| compound | symmetry | case | theory | remark | result |
|---|---|---|---|---|---|
| monoclinic SnPtO4 | P2/m | - | LAK | - | mean electron mass 0.44 m_e |
| tetragonal CoIn2 | P4/mmm | - | r2SCAN | - | density of states within about 0.2 eV of the Fermi level 0.631 states/eV per atom; mean Fermi velocity 5.089 10⁵ m/s; Drude plasma energy (mean over directions) 5.202 eV; Drude plasma energy (in the basal plane) 5.628 eV; Drude plasma energy (along c) 4.225 eV; resistivity times mean free path, ρλ (mean over directions) 10.86 10⁻¹⁶ Ω m² |
| rhombohedral NaCa2CsCl6 | R3 | on the lattice of NaSr2CsCl6 | HSE06 | - | calculated smallest direct gap 6.300 eV |
| KMg2Cd2Sb3 | R-3m | - | LDA | - | energy of formation -0.33 eV/atom |
| hexagonal La2Cu2GeZn | P-6m2 | - | PET-OMat-S (machine-learned potential) | without LO-TO splitting | top optical phonon 200 cm-1 |
| SbCrF6 | R-3 | - | PBEsol | without LO-TO splitting | top optical phonon 556 cm-1 |
| tetragonal Mg2PbGeBi4 | I-4 | - | r2SCAN | - | density of states within about 0.2 eV of the Fermi level 0.052 states/eV per atom |
| monoclinic Ta2Se3 | P21/m | -3% biaxial strain in the (010) plane, other dimensions held | PET-OMat-S (machine-learned potential) | - | lowest optical phonon at the zone centre (negative if imaginary) 68.25 cm⁻¹ |